First-principles data

r2SCAN run on ordered ZnSe₀.₂₅S₀.₇₅ in P4̄3m, Ni_Zn, alloy with ordered site occupancies finished: number of unpaired electrons in the +1 charge state = 3, number of unpaired electrons in the 0 charge state = 2, number of unpaired electrons in the -1 charge state = 1, μ_Ni in the PAW sphere at defect charge state q = +1 = 1.53 Bohr magnetons, μ_Ni in the PAW sphere at defect charge state q = 0 = 1.46 Bohr magnetons, μ_Ni in the PAW sphere at defect charge state q = -1 = 0.89 Bohr magnetons